According to r²SCAN, tetragonal BaMg$_2$Ge$_2$ (I4/mmm) has a mean Bader basin volume V$_{Bader}$ of Ba of 28.0 Å3, a mean Bader basin volume V$_{Bader}$ of Mg of 7.7 Å3 and a mean Bader basin volume V$_{Bader}$ of Ge of 40.1 Å3.
According to r²SCAN, tetragonal BaPdCuP$_2$ (I$\bar{4}$m2) has a mean Bader basin volume V$_{Bader}$ of Ba of 22.5 Å3, a mean Bader basin volume V$_{Bader}$ of Pd of 18.1 Å3, a mean Bader basin volume V$_{Bader}$ of Cu of 13.4 Å3 and a mean Bader basin volume V$_{Bader}$ of P of 19.4 Å3.
At the r2SCAN+rVV10 level, C18H15BrNO3P (P-1) shows a mean Bader basin volume V$_{Bader}$ of C of 11.3 Å3, a mean Bader basin volume V$_{Bader}$ of H of 6.3 Å3, a mean Bader basin volume V$_{Bader}$ of P of 3.0 Å3, a mean Bader basin volume V$_{Bader}$ of O of 15.4 Å3, a mean Bader basin volume V$_{Bader}$ of N of 14.8 Å3 and a mean Bader basin volume V$_{Bader}$ of Br of 36.7 Å3.
According to r²SCAN, Ti2Ni4Zn3 (C2/m) has a mean Bader basin volume V$_{Bader}$ of Ti of 9.6 Å3, a mean Bader basin volume V$_{Bader}$ of Ni of 13.6 Å3 and a mean Bader basin volume V$_{Bader}$ of Zn of 12.7 Å3.
According to r²SCAN, tetragonal Pd$_9$Al$_2$Bi (P4/mmm) has a mean Bader basin volume V$_{Bader}$ of Pd of 16.8 Å3, a mean Bader basin volume V$_{Bader}$ of Al of 7.5 Å3 and a mean Bader basin volume V$_{Bader}$ of Bi of 18.2 Å3.
According to r2SCAN+U, NbVO4 (C2) has a mean Bader basin volume V$_{Bader}$ of Nb of 9.1 Å3, a mean Bader basin volume V$_{Bader}$ of V of 8.2 Å3 and a mean Bader basin volume V$_{Bader}$ of O of 14.0 Å3.
At the r2SCAN+U+rVV10 level, orthorhombic Cs$_2$Mn$_2$Cl$_7$ (Cmmm) shows a mean Bader basin volume V$_{Bader}$ of Cs of 40.5 Å3, a mean Bader basin volume V$_{Bader}$ of Mn of 12.0 Å3 and a mean Bader basin volume V$_{Bader}$ of Cl of 32.0 Å3.
At the r²SCAN level, tetragonal SrPdZnGe$_2$ (I$\bar{4}$m2) shows a mean Bader basin volume V$_{Bader}$ of Sr of 18.3 Å3, a mean Bader basin volume V$_{Bader}$ of Pd of 21.4 Å3, a mean Bader basin volume V$_{Bader}$ of Zn of 15.6 Å3 and a mean Bader basin volume V$_{Bader}$ of Ge of 21.8 Å3.
According to r²SCAN, ortho-II Ba$_4$Y$_2$Cu$_6$O$_{13}$ has a mean Bader basin volume V$_{Bader}$ of Ba of 22.7 Å3, a mean Bader basin volume V$_{Bader}$ of Y of 11.8 Å3, a mean Bader basin volume V$_{Bader}$ of Cu of 12.0 Å3 and a mean Bader basin volume V$_{Bader}$ of O of 12.4 Å3.
According to r²SCAN, hexagonal Ti$_4$GeN$_3$ (P6$_3$/mmc) has a mean Bader basin volume V$_{Bader}$ of Ti of 8.5 Å3, a mean Bader basin volume V$_{Bader}$ of Ge of 20.6 Å3 and a mean Bader basin volume V$_{Bader}$ of N of 11.3 Å3.
According to r2SCAN+rVV10, triclinic MoO$_3$Cl (P1) has a mean Bader basin volume V$_{Bader}$ of Mo of 10.3 Å3, a mean Bader basin volume V$_{Bader}$ of O of 16.2 Å3 and a mean Bader basin volume V$_{Bader}$ of Cl of 28.8 Å3.
According to r²SCAN, monoclinic Ca$_2$Ir$_2$InSn$_3$ (Cm) has a mean Bader basin volume V$_{Bader}$ of Ca of 13.9 Å3, a mean Bader basin volume V$_{Bader}$ of Ir of 26.8 Å3, a mean Bader basin volume V$_{Bader}$ of In of 23.2 Å3 and a mean Bader basin volume V$_{Bader}$ of Sn of 24.5 Å3.
According to r²SCAN, orthorhombic V$_5$Mo$_6$Al (Cmmm) has a mean Bader basin volume V$_{Bader}$ of V of 11.7 Å3, a mean Bader basin volume V$_{Bader}$ of Mo of 17.6 Å3 and a mean Bader basin volume V$_{Bader}$ of Al of 11.0 Å3.
According to r2SCAN+rVV10, monoclinic FrTl$_5$Cl$_6$ (C2/m) has a mean Bader basin volume V$_{Bader}$ of Fr of 42.3 Å3, a mean Bader basin volume V$_{Bader}$ of Tl of 32.7 Å3 and a mean Bader basin volume V$_{Bader}$ of Cl of 33.2 Å3.
At the r2SCAN+U level, monoclinic Ag$_3$FeCl$_2$F$_6$ (C2/m) shows a mean Bader basin volume V$_{Bader}$ of Ag of 16.9 Å3, a mean Bader basin volume V$_{Bader}$ of Fe of 7.4 Å3, a mean Bader basin volume V$_{Bader}$ of Cl of 24.4 Å3 and a mean Bader basin volume V$_{Bader}$ of F of 14.4 Å3.
At the r²SCAN level, tetragonal NaRa$_4$CuO$_4$(CO$_3$)$_2$ (I$\bar{4}$2m) shows a mean Bader basin volume V$_{Bader}$ of Na of 7.4 Å3, a mean Bader basin volume V$_{Bader}$ of Ra of 26.9 Å3, a mean Bader basin volume V$_{Bader}$ of Cu of 11.8 Å3, a mean Bader basin volume V$_{Bader}$ of C of 3.0 Å3 and a mean Bader basin volume V$_{Bader}$ of O of 14.6 Å3.